Computed values

formula, space group, system, theory, remark, result
bixbyite In2O3, Ia-3, "N-on-O substitution adjacent to a N-on-O substitution, charge +2, spin 1, about C2 symmetry, nucleus: O with 4 In at 2.16 to 2.23 Å, 2.83 Å from the atom with the most spin, mean of 2 alike", DD-PBE0 on HSE06 geometries, -, ¹⁷O hyperfine coupling (A_xx + A_yy + A_zz)/3 -6.45 MHz; uniaxial hyperfine constant b of the oxygen-17 nucleus (A∥ = a + 2b) -1.52 MHz; ¹⁷O C_Q 1.09 MHz; atomic spin population (Voronoi partitioning) 0.026 electrons
bilayer of GaSe-type Ga2SSe (S-Ga-Ga-Se from the bottom) on GaS in AbbA CaaC stacking, -, "stacking notation starts at the bottom, capitals mark anions, common in-plane lattice imposed on the layers", r2SCAN+rVV10, not checked against measurements, "highest valence-band energy minus the top-side vacuum energy, at 0.14 of the way from the Γ point to the K point -5.912 eV; layer 1 character of the valence-band maximum (bottom layer = 1) 53 %; layer 2 character of the valence-band maximum (bottom layer = 1) 47 %; conduction-band minimum E_CBM at fractional position 0.96 along Γ→M, with the vacuum level above set to zero -3.584 eV; layer 1 contribution to the CBM (layers counted from the bottom) 77 %; layer 2 contribution to the CBM (layers counted from the bottom) 23 %"
SiH2Br2 adsorbed on Sc/Si-terminated ScSi(010) (axes c < a < b), -, -, RPBE//rev-vdW-DF2, "the same calculation in rev-vdW-DF2 missed its lab check; an adsorbate has partly split; some starts fell apart, so it may be short-lived", "adsorbate binding energy (negative = attractive) -2.17 eV; formation energy (gas-phase references: HBr, SiH4, H2) -3.56 eV"
Ir(111) with one fcc-bound O atom per four top-layer Ir atoms (2×2 periodicity), -, "O atom (in CO; bonded to C; one of 2 alike) of reacted Cr(CO)6 (split into C4CrO4 (on Ir), CO2 (with O from the slab, with no bond to the surface) and CO (on Ir)), surface coverage 0.98 nm⁻²", RPBE ΔSCF on r2SCAN+rVV10 geometries, "its lab check passed, but had no case like this; other products may be lower", "O 1s core-level binding energy (CLBE, Fermi-level reference, aligned to one measured peak) 531.85 eV"
amorphous phase of GeO2, -, "reaction Ge-O + HBr → Ge-Br + H-O of one molecule with one Ge-O bond, scission of a representative 1.75 Å bond, with 4 O around the attacked germanium and 2 Ge subtending 135° at the leaving oxygen", r2SCAN+rVV10, a learned potential made the glass; the attacked bond doesn't fully break, computed Γ-point electronic gap of the cell in the reaction's final state 3.38 eV
amorphous In-Ga-Zn oxide (In:Ga:Zn = 10:1:1), -, "O atom (bonded to 3 In; 3.05 Å from the defect) at an O vacancy holding one H (charge +1; as H on metal; the missing O was bonded to 3 In and 1 Ga; nearest metals Ga at 1.9 Å, In at 2.3 Å, In at 2.5 Å, In at 2.8 Å and In at 3.5 Å)", DFT-r2SCAN, "not checked against measurements; a learned potential made the glass; without the cell's charged background, about 0.2 eV higher per unit of positive charge; with the core hole its sign may differ", "initial-state O 1s core-level shift (CLS) from the mean O binding energy in the defect-free film -0.01 eV; O 1s binding energy shift in the initial-state approximation, relative to the same atom without the defect 0.29 eV"
wurtzite ZnO, P63mc, "Cu-on-Zn substitution adjacent to a Na-on-Zn substitution, charge -1, spin 1/2, about Cs symmetry, nucleus: O with 1 Cu at 1.86 Å, 2 Zn at 1.92 Å and 1 Na at 2.22 Å, 1.86 Å from the atom with the most spin", PBEsol on HSE06 geometries, -, ¹⁷O hyperfine coupling (A_xx + A_yy + A_zz)/3 -19.7 MHz; uniaxial hyperfine constant b of the oxygen-17 nucleus (A∥ = a + 2b) -24.9 MHz; ¹⁷O C_Q 3.87 MHz; atomic spin population (Voronoi partitioning) 0.158 electrons
a-InGaZnO (In:Ga:Zn = 2:1:3), -, "O atom (bonded to 1 In and 3 Zn at 1.90 to 2.11 Å), pristine, quenched model 6", LAK on r2SCAN geometries, such values missed their lab check; a learned potential made the glass, oxygen-17 quadrupolar coupling C_Q -2.84 MHz
gas-phase reaction Ru(tmm)(CO)2 + C6H5OH → RuH(OC6H5)(tmm)(CO)2, -, "second reactant: a molecular model of a phenolic hydroxyl; surface modeled: an oxidised carbon mask, or a resist; tmm: trimethylenemethane", transition-state theory with Eckart tunneling on ωB97M-V//ωB97X-D3(BJ), "not checked against measurements; in ωB97M-V at 300 °C it's limited by the product's own Gibbs energy, so only an upper bound; a species has a lower, rearranged form; a lower saddle may exist; needs a change of spin, so may be far slower; the path was sought to a higher form of the product, so it may be slower; a species is a high-lying triplet, not what would really form", log10 of the HPL rate coefficient (cm³ molecule⁻¹ s⁻¹) on the singlet PES at 100 °C -34.1; log10 of the HPL rate coefficient (cm³ molecule⁻¹ s⁻¹) on the singlet PES at 200 °C -29.9; log10 of the HPL rate coefficient (cm³ molecule⁻¹ s⁻¹) on the singlet PES at 300 °C -27.0; log10 of the HPL rate coefficient (cm³ molecule⁻¹ s⁻¹) on the singlet PES at 400 °C -25.0
a 3-atom Nb cluster on bare TiC(100), -, "lowest form found, unreacted with the surface", DFT-PBEsol, the same calculation in r2SCAN+rVV10 missed its lab check; rests on an intact structure that is metastable against reacting with the surface, "cluster binding energy per atom vs. separated adatoms on the surface (positive = bound) 0.86 eV; adatom detachment energy (one atom, final state an isolated adatom) 1.61 eV; excess energy per atom relative to the bulk metal 1.41 eV"
m-ZrO2, -, "N-on-O substitution adjacent to a N-on-O substitution, charge -1, spin 1/2, on the O site with 4 Zr at a mean 2.21 Å and the O site with 4 Zr at a mean 2.21 Å, about Ci symmetry, nucleus: Zr with 6 O at 2.05 to 2.30 Å and 1 N at 2.18 Å, 2.18 Å from the atom with the most spin, mean of 2 alike", PBEsol on HSE06 geometries, this charge is never the stable one; the isotropic part lacks core polarization, ⁹¹Zr anisotropic hyperfine coupling constant b (A∥ = a + 2b) -2.64 MHz
quartz (SiO2), P3221, "S-on-O substitution adjacent to a Zr-on-Si substitution, ground-state structure at each charge state q", DFT-HSE06, not checked against measurements, "V_rel (q = +1, E_F = VBM) 23.6 Å3; relaxation volume in charge state +1 with the Fermi level at the conduction band minimum 40.4 Å3"
wet-etch step in which aqueous F⁻ together with NH4⁺ breaks the Si-O bond of Si(OSiH3)3-OSiH3 (cluster model for SiO2), -, "associative reaction path, 1 M etchant as a preformed complex, 3 added explicit waters", ωB97M-V/SMD//B3LYP-D4, this method missed its lab check; the change with temperature is unreliable, "effective activation Gibbs energy at 80 °C (maximum rise above the lowest preceding minimum, reactants included) 90.7 kJ mol⁻¹; per-bond log10 TST rate (rate in s⁻¹) for 1 M preassociated etchant at T = 80 °C -0.6"
amorphous Ga-Zn oxide (Ga:Zn = 2:1), -, "Ga atom (bonded to 4 O; 3.95 Å from the defect) at interstitial H (charge -1; as a hydroxyl; nearest metals Ga at 2.5 Å, Ga at 2.7 Å, Ga at 3.1 Å, Ga at 3.3 Å and Ga at 3.3 Å)", LAK on r2SCAN geometries, "such values missed their lab check; a learned potential made the glass; metals trap two of the electrons; includes a lasting rearrangement of the glass; the sign means little, as η is near 1", ⁷¹Ga quadrupole coupling C_Q (eQV_zz/h) -15.7 MHz
CH3NHCCH* → CH3NCCH* + H* on Al/Cu-terminated θ-CuAl2(101), -, -, r2SCAN+rVV10//rev-vdW-DF2, not checked against measurements, energy of reaction with all species adsorbed separately -0.04 eV
Pd2Si, P-62m, "Fe2P-type structure, in tension along [10-10], other stresses relaxed", RPBE, past the first instability in r2SCAN, tensile Cauchy stress σ at a strain of 5% 4.27 GPa; tensile Cauchy stress σ at a strain of 7.5% 5.93 GPa; tensile Cauchy stress σ at a strain of 10% 7.32 GPa; tensile Cauchy stress σ at a strain of 12.5% 7.96 GPa; tensile Cauchy stress σ at a strain of 15% 8.61 GPa; tensile Cauchy stress σ at a strain of 17.5% 9.49 GPa
"Si(OH)F-Si bond along an edge of a ten-atom silicon cage with H caps, as on Si(100), under aqueous peracetic acid/HF oxidation", -, "3 extra explicit H2O, preassociated etchant at 1 mol/L, multistep oxidation", ωB97M-V/SMD//B3LYP-D4, this method missed its lab check, gas-phase electronic energy term in the Gibbs free energy barrier ΔG‡ at 25 °C 7.1 kJ mol⁻¹; continuum solvation contribution to the Gibbs energy of activation at 25 °C 0.2 kJ mol⁻¹; ΔZPE‡ at 25 °C -0.8 kJ mol⁻¹; thermal enthalpy part of the Gibbs energy barrier at 25 °C 2.2 kJ mol⁻¹; -TΔS term in the Gibbs free energy barrier at 25 °C 52.5 kJ mol⁻¹
"OH adsorbed on AlN(0001), with OH on three in four of the top Al atoms and H2O on the rest", -, "coverage 1.00 per nm², reacted: OH2 (with H from the surface, unbound)", r2SCAN+rVV10, "the slab has an unscreened polarization field; the surface is metastable, as it has a lower form", adsorption energy contribution from nonlocal vdW correlation -0.10 eV
clean In0.5Ga0.5As(110), -, "surface In atom (bonded to 3 As, and to F of the adsorbate; 0.5 Å below the adsorbate-free surface's top heavy atom) beside reacted SF6 (split into F3S (with no bond to the surface), F (on In), F (on As) and F (on Ga)), surface coverage 0.69 nm⁻²", PBEsol ΔSCF on r2SCAN+rVV10 geometries, "its lab check passed, but had no case like this; the alloy is an ordered stand-in; other products may be lower", In 3d5/2 BE shift from the substrate signal 0.29 eV
hydroxylated (110) face of rutile SnO2 with 4.7 terminal OH and 4.7 bridging OH per nm², -, "reaction O-SnBr3* + H2O → O-SnBr2(OH)* + HBr (co-reactant's ligand exchange; following O-H* + SnBr4 → O-SnBr3* + HBr; the grafted Sn is bonded to one O and one OH of the surface), in-plane supercell area 1.29 nm²", RPBE//r2SCAN+rVV10, not checked against measurements; sensitive to the slab's thickness, "adsorption energy of the reactant before it reacts (negative values mean binding) -0.19 eV; ΔE_rxn from the separated reactants to the separated products 0.46 eV; pre-desorption reaction energy, from separated reactants to adsorbed products 0.50 eV; ΔE_des of the gaseous product -0.04 eV"
"bare Si(100), with buckled dimers (p(2×2))", -, "band of the antisymmetric Si-C stretch of CH3 bonded to Si (mixed with the rock of CH3 bonded to Si; the higher in wavenumber of 2 such; one mode per cell) at the reacting site after the step SiMe3Cl → SiMe3* + Cl*, 1.2 nm² cell", rev-vdW-DF2, not checked against measurements; the product may have lower forms, IR intensity per cell with the field normal to the surface 0.0 km/mol
gas-phase proton-transfer reaction NiCl2 + CH3CH2OH → Ni(CH3CH2O)Cl + HCl, -, -, CCSD(T)//ωB97X-D3(BJ), the same calculation in ωB97M-V missed its lab check on transition metals' reaction enthalpies; a large T1 diagnostic, Δ_rH(298 K) 49.3 kJ mol⁻¹
reaction W((CH3)3CN)2(N(CH3)2)2(g) + 2 NH3(g) → W(s) + 3 HN(CH3)2(g) + 3 CH3NCH2(g), -, -, rev-vdW-DF2, "this method missed its lab check, putting depositions too far uphill", electronic energy of reaction 4.89 eV; reaction free energy at 200 °C with each gas at 1 bar 2.22 eV; reaction free energy at 300 °C with each gas at 1 bar 1.72 eV; reaction free energy at 400 °C with each gas at 1 bar 1.23 eV
Al(C2H5)3* + CuI* -> Al(C2H5)3I* + Cu* on Al/Cu-terminated η2 CuAl (001) (lattice parameters b < c < a), -, -, harmonic transition-state theory on r2SCAN+rVV10//rev-vdW-DF2, "the same calculation in rev-vdW-DF2 missed its lab check on barriers; only an estimate, as no saddle converged", "log10 of the site-normalized forward rate constant in s⁻¹ at unit coverages, 200 °C 3.4; log10 of the site-normalized forward rate constant in s⁻¹ at unit coverages, 300 °C 5.2; log10 of the site-normalized forward rate constant in s⁻¹ at unit coverages, 400 °C 6.4; 300 °C reverse rate constant per site at unit coverages, log10(k/s⁻¹) 13.1"